{"compound": "V_O at the 180° (010) domain wall in orthorhombic Pca2_1 Hf0.5Zr0.5O2", "system": "with the tetragonal pattern reversed and the polar layers in register, which is locally Pbca, cations ordered in planes that alternate along c, at +1% biaxial strain across the polar axis, charge +2, defect at (0.25, 0.25, 0.25) of the non-polar parent's cell, 4-fold O site, one defect per 53 Å² of wall, wall moving with oxygen crossing the cation plane", "method": "LDA on r2SCAN+rVV10 geometries", "remark": "not checked against measurements; uncorrected for its images' field, which can attract the wall", "activation energy for the domain wall to step through the defect (easier direction) [eV]": 1.134, "harder-direction activation barrier for a domain-wall step across the defect [eV]": 1.177, "maximum cumulative energy rise as the domain wall passes the defect, easier direction [eV]": 1.141, "E_a for domain-wall motion past the defect (overall, hard direction) [eV]": 1.229}
{"compound": "a vacancy of O at the 180° domain wall on (110) in polar orthorhombic (Pca21) HfO2", "system": "with the tetragonal pattern reversed and the polar layers in register, charge +2, defect at (0.25, 0.75, 0.25) of the non-polar parent's cell, 3-fold O site, one defect per 73 Å² of wall, wall moving with oxygen crossing the cation plane", "method": "r2SCAN+rVV10", "remark": "not checked against measurements; depends on the cell's width; uncorrected for its images' field, which can attract the wall", "activation energy for the domain wall to step through the defect (easier direction) [eV]": 0.266, "harder-direction activation barrier for a domain-wall step across the defect [eV]": 1.260, "maximum cumulative energy rise as the domain wall passes the defect, easier direction [eV]": 1.198, "E_a for domain-wall motion past the defect (overall, hard direction) [eV]": 1.260}